Calculated properties

## trigonal Na3InCl6
GW (G0W0 from PBE) results
calculated energy band gap: 6.59 eV

## BaSr2O3 [Immm], (100) surface, 9.2 Å film
r2SCAN+D4 results
E_vac − E_CBM: 0.99 eV

## K3InBr4 [I4/mmm]
r2SCAN-L results
mh* (harmonic average over directions): 0.452 m₀

## ZrWMoN2 [Cc], (010) surface, 10.4 Å film
vdW-DF-cx results
remark: doubtful: it includes the strain energy of another functional's geometry
surface energy σ: 2.85 J m⁻²